Simulation summary

rev-vdW-DF2 gives the reaction Hf(N(CH3)2)2(NH)* + H* → Hf(N(CH3)2)(NH)* + HN(CH3)2* on Hf/N-terminated HfN(100) (remark: the program warned about an electronic state; the saddle is only one stage's, and another may be higher; DFT didn't follow the whole path) a TS Hf···N distance (bond cleavage) of 2.29 Å, a d(N–H) at the transition state for the incipient bond of 1.31 Å, a TS imaginary mode frequency with a frozen slab (absolute value) of 1130 cm^-1, a net QTAIM charge on the adsorbate in the transition state of -0.42 e and a change in forward activation energy on including zero-point energy of -0.01 eV.